* TaNb3VN5 (R3m, rhombohedral): PET-MAD-S 1.6 (machine-learned potential) formation energy per atom -1.11 eV per atom
* TaWC2 (P4/mmm): SCAN formation energy per atom -0.12 eV per atom